Formula, Space group, Case, Functional, Remark, Result
intermetallic ZrPtPd2(001), "Cmcm, no. 63", 6.9 Å thick film, SOGGA, doubtful: it includes the strain energy of another functional's geometry, γ_surf 1.9 J/m²
Y2Sb4O8BrCl, "I4/mmm, no. 139", -, TPSS, -, atomic volume 16 Å3/atom
Cu2ZrTeS2, "C2/m, no. 12", -, DFT-PBEsol, -, atomic volume 20 Å3/atom
tin zinc sulfide (SnZn3S4), "P-43m, no. 215", -, DFT-PBEsol, -, atomic volume 22 Å3/atom